| Formula | Symmetry | Case | Theory | Density of states within about 0.4 eV of the Fermi level [states/eV per atom] |
|---|---|---|---|---|
| monoclinic Cu₃Si (tricopper silicide) | C2/m | neutral silicon-site vacancy, 32-atom cell | HSE03 | 0.237 |
| monoclinic HfTiGe₄ | C2/m | - | rev-vdW-DF2 | 0.617 |
| HfPd9Zn2 | P4/mmm | Au substituting for Pd (site 3 of 4), 1 in 18 | r2SCAN+rVV10 | 0.695 |
| rhombohedral Mg₄NiCu₂ | R-3m | gold at the nickel position, 1 in 4 | GGA-PBEsol | 0.365 |